formula  symmetry  case  method  remark  result
gas-phase oxidative addition of CH3CH2I to CuCl to form Cu(C2H5)ClI  -  -  transition-state theory with Eckart tunneling on PW6B95-D3(BJ)//ωB97X-D3(BJ)  the same calculation in ωB97M-V missed its lab check on rates; a lower saddle may exist; needs a change of spin, so may be far slower; may be far slower at low pressure; the pair may be trapped as a complex; a path in another spin may be far faster; backside and radical paths weren't searched  triplet-channel log₁₀[k∞(100 °C)/(cm³ molecule⁻¹ s⁻¹)] -36.4; triplet-channel log₁₀[k∞(200 °C)/(cm³ molecule⁻¹ s⁻¹)] -31.3; triplet-channel log₁₀[k∞(300 °C)/(cm³ molecule⁻¹ s⁻¹)] -28.0; triplet-channel log₁₀[k∞(400 °C)/(cm³ molecule⁻¹ s⁻¹)] -25.7
a-InGaZnO4 functionalized with OH at 6.9 groups/nm²  -  N atom (bonded to 2 C and Hf; accepting an H bond from O; one of 2 alike) of intact adsorbed Hf(NMe2)4, surface concentration Γ = 0.86 nm⁻²  r2SCAN ΔSCF on r2SCAN+rVV10 geometries  its lab check passed, but had no case like this; one small patch, and a learned potential made the glass; the surface is metastable, as it has a lower form  nitrogen 1s ionisation energy referred to the adsorbate-free surface's vacuum level after calibration against a single measured line 402.50 eV
(2×2)-O/Ru(0001) (0.25 ML, hcp hollow)  -  Pt atom (in C8H13Pt; bonded to 7 C, and to 2 Ru of the surface) of the adsorbed product of the step Pt(MeCp)Me3 → Pt(MeCp)Me2* + Me*, surface concentration Γ = 0.99 nm⁻²  RPBE ΔSCF on r2SCAN+rVV10 geometries  not checked against measurements; the product may have lower forms; less sure for a transition metal in a compound  core-level Pt 4f7/2 binding-energy shift (relative to Pt bonded to 8 C in gaseous Pt(MeCp)Me3, after adding the adsorbate-free surface's work function) -1.15 eV
amorphous Ga2O3  -  O atom (bonded to 3 Ga; to 2 Ga without the defect; 2.27 Å from the defect) at interstitial H (charge -1; as H on metal; nearest metals Ga at 1.5 Å, Ga at 1.9 Å, Ga at 2.9 Å, Ga at 3.2 Å and Ga at 3.3 Å)  HSE06 on r2SCAN geometries  such values missed their lab check; a learned potential made the glass; usually not the lowest form at this charge  C_Q (e²qQ/h) of ¹⁷O 5.85 MHz
amorphous In-Ga-Zn oxide (In:Ga:Zn = 5:1:6)  -  Zn atom (with a share of the trapped electrons; neighbours O at 1.93, 2.08 and 2.13 Å; nearest metal Zn at 2.46 Å; 1.64 Å from the defect) at an O vacancy holding one H (charge -1; as H on metal; the missing O was bonded to 1 In and 3 Zn; nearest metals Zn at 1.6 Å, Zn at 1.8 Å, In at 2.0 Å, Zn at 2.2 Å and Zn at 3.1 Å)  LAK on r2SCAN geometries  such values missed their lab check; a learned potential made the glass; it may ionize in a larger cell; metals trap two of the electrons, and in HSE06 such forms are almost never as stable as charge +1  ⁶⁷Zn quadrupolar coupling constant C_Q -17.7 MHz; electric-field-gradient (EFG) asymmetry η 0.83
4H-SiC  -  tellurium-vacancy pair (Te_{Si}–V_{Si}), minimum-energy geometry along the jump path  PBEsol  a rival form or path lies close; the supercell may bias an open shell's anisotropy; not checked against measurements  minimum eigenvalue of the elastic dipole tensor P(q = +1), electron chemical potential at the VBM (positive for a defect that expands the host) -16.1 eV; intermediate principal value of the elastic dipole tensor (positive = expansive) for charge state +1, Fermi level at the VBM 0.4 eV; largest principal value of the elastic dipole tensor in charge state +1 with the Fermi level at the VBM (positive for lattice expansion) 10.6 eV
first transition state in the aqueous cleavage of the Si-Cl bond of Si(OSiH3)2(OH)-Cl (a cluster model of SiO2 with leftover Cl) by F⁻  -  3 further explicit waters, etchant at 1 mol/L, associative path; at this point: Si-F forms  B3LYP-D4/C-PCM  -  Si–Cl distance to the leaving group 2.141 angstrom; absolute value of the imaginary frequency 135 cm⁻¹; length of the partially formed Si-F bond 2.273 angstrom; entering group–reaction centre–leaving group angle 178 °
orthorhombic BaIn2  #74  structure optimized with r2SCAN, axes chosen so that c > b > a  LAK  -  (ρ₀λ)_a, constant mean free path 47.6 ×10⁻¹⁶ Ω m²; ρ₀λ product along b (constant mean free path approximation) 99.2 ×10⁻¹⁶ Ω m²; ρ₀λ product along c (constant mean free path approximation) 76.5 ×10⁻¹⁶ Ω m²; resistivity scaling figure of merit ρλ (constant-λ approximation, from orientation-averaged σ) 68.0 ×10⁻¹⁶ Ω m²
indium zinc oxide (amorphous, 5 In per 1 Zn)  -  O atom (bonded to 3 In and 1 Zn at 2.01 to 2.27 Å), defect-free, melt-quenched sample 2  r2SCAN  such values missed their lab check; a learned potential made the glass  C_Q (e²qQ/h) of ¹⁷O 5.21 MHz; electric-field-gradient (EFG) asymmetry η 0.18
fcc Ir(111) / Al-terminated θ-CuAl2(110) junction  -  lowest layer listed first, 3 and 1 surface cells matched, strain within 2%, close-packed rows parallel  r2SCAN + Landauer transport  this method missed its lab check on sharp joins of pure metals; an idealized interface  RA 1.65 fΩ m²; mean probability of electron backscattering into the lower Ir for incidence from that side 78.3 %; average reflection probability of electrons arriving from the overlying CuAl2 55.1 %; ballistic Landauer conductance per unit area 0.4032 ×10¹⁵ S/m²
gas-phase reaction Hf(MeCp)2Me(OMe) → Hf(MeCp)2(OMe) + Me  -  -  PBE0-D3(BJ)  -  initial-state Hf-C bond length for the ligand that is lost 2.260 angstrom; total WMBO to the leaving ligand 0.82; relaxed stretching force constant of the bond being broken 170 N/m; QTAIM charge of the leaving ligand in the reactant -0.57 e; vertical bond dissociation energy, electronic energy only 345 kJ mol⁻¹
Si dangling bond (backed by two Ge and one O) with added F near the interface of HfO2/SiO2 on Si0.75Ge0.25(001) strained to Si  -  0.4 Å inside Si0.75Ge0.25 from its lower (001) interface with SiO2 (interface 4)  HISS  one site in one model; the site was built around H, so may be tight; a lower structure may be missing; not checked against measurements  energy required to remove the F atom to a free neutral atom at fixed defect charge 0 6.36 eV; E_bind(F) (relative to the isolated atom, εF at the VBM of Si0.75Ge0.25, positive if exothermic) 6.30 eV; binding energy relative to an isolated F atom with the Fermi level at midgap of Si0.75Ge0.25 (positive = bound) 6.36 eV; Eb vs. free F atom (EF = Ec of Si0.75Ge0.25, > 0 if bound) 6.23 eV
gallium zinc oxide (amorphous, 1 Ga per 1 Zn)  -  O atom (bonded to 2 Ga and 1 Zn; to 1 Ga and 2 Zn without the defect; 1.90 Å from the defect) at an O vacancy holding two H (charge 0; as two H on metals; the missing O was bonded to 2 Ga and 1 Zn; nearest metals Ga at 1.8 Å, Zn at 1.9 Å, Ga at 2.2 Å, Zn at 3.2 Å and Ga at 3.2 Å)  r2SCAN  not checked against measurements; a learned potential made the glass; with the core hole its sign may differ  initial-state chemical shift of the O 1s binding energy from its mean in the defect-free film -0.48 eV; initial-state contribution to the O 1s binding energy shift, referenced to the same atom with no defect present 0.30 eV
reaction SiH4* + Cl* → SiH3* + HCl* on Si-terminated C54-TiSi2(111) precovered with 7.3 Cl per nm²  -  1.36 nm² surface supercell  rev-vdW-DF2  the layer has a lower arrangement that the search missed; the surface itself rearranges; the layer rearranges into a higher form than its reference, and a lower one may exist; may include a further rebuilding of the surface; a lower path may have been missed  transition-state Si–H bond length for the bond being broken 1.98 angstrom; dTS(H-Cl), forming bond 1.53 angstrom; absolute value of the transition-state imaginary frequency, frozen slab 737 cm⁻¹; q_Bader(ads) at the TS -0.28 e; zero-point energy correction to the forward activation energy -0.10 eV
orthorhombic RuSb  #62  DFT-r2SCAN optimised structure, b0 < a0 < c0  HSE06 + Boltzmann transport with a constant mean free path  the same calculation in r2SCAN missed its lab check; a component's sign depends on the scattering that is assumed  initial slope dρ_H/dB of the ordinary Hall resistivity for B ∥ a at 295 K (negative if electron-like) 2.09 ×10⁻¹⁰ m³/C; ordinary low-field Hall coefficient RH for B ∥ b at 295 K (negative for electrons) 1.69 ×10⁻¹⁰ m³/C; weak-field ordinary Hall constant at 295 K for a c-axis field (positive if hole-like) 1.98 ×10⁻¹⁰ m³/C; ordinary ⟨RH⟩ (295 K, B → 0, orientation average) 1.92 ×10⁻¹⁰ m³/C
3C-GaP  -  carbon at the gallium position (C_{Ga}), -1 charge state, C displaced from the lattice site on relaxation, without phonon–carrier scattering  r2SCAN + T-matrix and Boltzmann transport  this method missed its lab check on dopants that give free carriers; the defect's scattering is probably a little low  lattice thermal conductivity (LTC) with 1 × 10^17 defects/cm^3 at T = 300 K 104 W/m·K; phonon heat conductivity for 1 × 10¹⁸ defects per cubic centimetre at 300 K 101 W/m·K; lattice thermal conductivity at 300 K for a defect concentration of 1 × 10¹⁹ cm⁻³ 82.3 W/m·K; κ_latt(300 K) at a defect concentration of 1×10²⁰ cm⁻³ 41.0 W/m·K; κL at 300 K with 1 × 10²¹ defects/cm³ 16.1 W/m·K
θ-CuAl2 (112)[1-10] STGB with interstitial O  -  one solute per 0.83 nm² of boundary area  PBEsol  not checked against measurements  lowest segregation energy relative to an interstitial site in bulk CuAl2 (negative = favored) -0.15 eV
rhombohedral Zr3O  #167  -  r2SCAN + Boltzmann transport with electron-phonon scattering  this method missed its lab check  a-axis phonon-limited resistivity at 295 K 80.1 micro-ohm cm; ρc(295 K), phonon-limited 35.4 micro-ohm cm; 295 K lattice-scattering resistivity ρph (harmonic mean over the three principal axes) 56.3 micro-ohm cm; carrier mean free path of the electrons at 295 K, as the ρλ product over the electron-phonon resistivity 6.09 nm
bilayer In2S3 in the α-In2Se3 structure with oppositely polarized layers (tetrahedral sides inward, AcBbA BcCaB stacking)  -  site order bottom to top, uppercase = anion, symmetric double-gate doping, Tel = 300 K, fixed ions  rev-vdW-DF2  not checked against measurements; rough if the carriers fill a light pocket  Fermi level position with respect to the VBM for 3×10¹³ holes/cm² 41 meV; Fermi level position with respect to the VBM for 1×10¹³ holes/cm² 70 meV; Fermi level position with respect to the VBM for 0.3×10¹³ holes/cm² 101 meV; EF − EC at n = 0.3×10¹³ cm⁻² 31 meV; EF − EC at n = 1×10¹³ cm⁻² 98 meV; EF − EC at n = 3×10¹³ cm⁻² 295 meV
decomposition of adsorbed COH to adsorbed OH and adsorbed atomic carbon on the Cu(111) surface  -  -  harmonic transition-state theory on RPBE//rev-vdW-DF2  -  log₁₀ of the forward rate constant kf (s⁻¹) at 200 °C -10.7; log₁₀ of the forward rate constant kf (s⁻¹) at 300 °C -6.5; log₁₀ of the forward rate constant kf (s⁻¹) at 400 °C -3.6
amorphous SiO2 with 4.1 OH per 100 Å² of surface  -  reaction O-H* + ZrCl4 → O-ZrCl3* + HCl at a full inhibitor layer of (dimethylamino)trimethylsilane (bound by SiMe3(NMe2) + H* → SiC3H9* + C2H7N; 2.8 per nm²), 1.45 nm² surface unit cell  r2SCAN+rVV10  one patch of a glass that a learned potential made; the slab has a lower form  net Bader charge of the reacting O atom at the TS -1.47 e; net Bader charge of the reacting H atom at the TS 0.46 e; net Bader charge of the reacting Zr atom at the TS 2.50 e; net Bader charge of the reacting Cl atom at the TS -0.49 e
Hf5Al3  P63/mcm  -  optB88-vdW//rev-vdW-DF2  not checked against measurements; has imaginary modes  free energy of formation at 200 °C from harmonic phonons -0.280 eV/atom; free energy of formation at 300 °C from harmonic phonons -0.279 eV/atom; free energy of formation at 400 °C from harmonic phonons -0.278 eV/atom
bare Si(100) slab with buckled Si–Si dimers in p(2×2) periodicity  -  SnCl4 adsorbed, 1.18 nm² surface unit cell  r2SCAN+rVV10  a lower, reacted state exists  closest Cl···Si contact, Cl of the molecule to Si of the surface 2.45 angstrom; maximum relative elongation of the molecule's Sn–Cl bonds on adsorption 6 %
the gas-phase dissociation TiCl3(OSiMe3)⁺ → TiCl2(OSiMe3) + Cl⁺  -  -  ωB97M-V//ωB97X-D3(BJ)  not checked against measurements  reaction energy for dissociation at 0 K 7.11 eV
(0001) surface of β-Si3N4 bearing 6.0 NH2 and 6.0 NH per square nanometer  -  band of the rock of NH2 bonded to two Si (one mode per cell) at the reacting site after the step N-MoCl4* + NH3 → N-MoCl3(NH2)* + HCl (earlier: MoCl5 binds at N-H and loses Cl as HCl; one surface proton had also moved), 1.5 nm² supercell  rev-vdW-DF2  such values missed their lab check in r2SCAN+rVV10; the product may have lower forms; less sure, as it couples to atoms that were held  band position (harmonic approximation) 770 cm⁻¹
Ir/Ir(111), single adatom at an A-type step with alternating Ir and Sn edge atoms  -  -  r2SCAN+rVV10  this method missed its lab check on barriers; the adatom is metastable, as it's lower once it enters or rearranges the surface; the added element's arrangement is assumed  activation energy for adatom hopping on the upper terrace 0.323 eV; barrier to adatom hopping along the ascending step edge, on the lower terrace side 1.195 eV; step-edge crossing barrier for a downward hop, referenced to the adatom at the upper edge 1.020 eV; Ehrlich–Schwoebel barrier for hopping (step-descent saddle energy minus terrace saddle energy) 0.626 eV; step-descent barrier by exchange, from the upper step edge 0.074 eV; excess energy of the exchange-descent transition state over the terrace-diffusion transition state -0.321 eV
the gas-phase dissociation ZnEt(OH)⁻ → ZnEt⁻ + OH  -  -  ωB97M-V//ωB97X-D3(BJ)  not checked against measurements; the ion is at best metastable  reaction energy for dissociation at 0 K 3.31 eV
amorphous In-Ga-Zn-O (In:Ga:Zn = 4:2:3)  -  O atom (neighbours In at 2.01 Å (which has 4 O), In at 2.17 Å (6 O), In at 2.30 Å (6 O), Zn at 2.32 Å (5 O); 2.28 Å from the defect) at an O vacancy (charge +2; the missing O was bonded to 2 In and 1 Zn; nearest metals Zn at 2.0 Å, In at 2.4 Å, In at 2.6 Å, In at 3.1 Å and Zn at 3.1 Å), broadened by 1 eV, energy scale aligned to the experimental peak of ZnO  LAK with a full core hole on r2SCAN geometries  not checked against measurements; a learned potential made the glass  absolute height of the 1st of 3 peaks in the oxygen K-edge absorption spectrum 0.99 Mb; O K-edge XAS intensity at the top of peak 2 of 3 (as a cross section) 0.53 Mb; σ_peak (O K-edge XAS, peak 3 of 3) 0.53 Mb
polar Pca2₁ phase of ZrO2 with 12.5 cat.% Ta and N on 6.25% of anion sites  -  cell and ions relaxed to zero stress, single Zr28Ta4O60N4 SQS cell, single-domain state, 1 along the long axis, 3 along P measured from the fluorite phase  HSE06  not checked against measurements  33 component of the piezoelectric stress tensor e -1.31 C m⁻²; 31 component of the piezoelectric stress tensor e -2.45 C m⁻²; 32 component of the piezoelectric stress tensor e -1.90 C m⁻²; 15 component of the piezoelectric stress tensor e -0.44 C m⁻²; 24 component of the piezoelectric stress tensor e 0.73 C m⁻²
native copper oxide modeled as Cu2O(100) with 5.6 bridging OH nm⁻²  -  reaction [C2H3O2]* + Ru(EtCp)2 → EtCp* + [C2H3O2]Ru(EtCp)* (Ru(EtCp)2 = bis(ethylcyclopentadienyl)ruthenium) at a full inhibitor layer of acetic acid (bound by AcOH + OH* → C2H3O2* + H2O; 5.6 per nm²), less one molecule per cell,, 1.43 nm² periodic slab, gas held at 10 Pa  transition-state theory on r2SCAN+rVV10  not checked against measurements; from a constrained structure, not a true saddle; the constraint may raise the top; the product can fall back, so it assumes a further step that takes 1 s; with estimated vibrations  log10 of the net rate per site in s⁻¹ at 150 °C, for this reaction in the absence of competing ones -36.6; log10 of the net rate per site in s⁻¹ at 250 °C, for this reaction in the absence of competing ones -32.4; log10 of the net rate per site in s⁻¹ at 350 °C, for this reaction in the absence of competing ones -29.5
amorphous Ga-Zn oxide (Ga:Zn = 1:2)  -  Zn atom (neighbours O at 1.92, 1.92 and 2.05 Å; H at 1.63 Å; nearest metal Zn at 2.60 Å; 1.63 Å from the defect) at an O vacancy holding one H (charge -1; as H on metal; the missing O was bonded to 4 Zn; nearest metals Zn at 1.6 Å, Zn at 1.8 Å, Zn at 1.9 Å, Zn at 2.1 Å and Zn at 2.9 Å)  LAK ΔSCF on r2SCAN geometries  not checked against measurements; a learned potential made the glass; it may ionize in a larger cell; metals trap two of the electrons, and in HSE06 such forms are almost never as stable as charge +1; without the cell's charged background, about 0.2 eV higher per unit of positive charge  Zn 2p BE shift vs. mean Zn BE of the defect-free film -0.17 eV
monoclinic P21/c Hf0.5Zr0.5O2 co-doped with Sc (3.12%) and Ta (3.12%) on the cation sublattice  -  zero pressure, one Hf15Zr15ScTaO64 SQS  r2SCAN+rVV10  -  tr(ε^S)/3 (static, relative) 18.7; lowest eigenvalue of the clamped static dielectric tensor 15.3; middle principal static relative permittivity at fixed strain 19.6; largest principal static εr at constant strain 21.3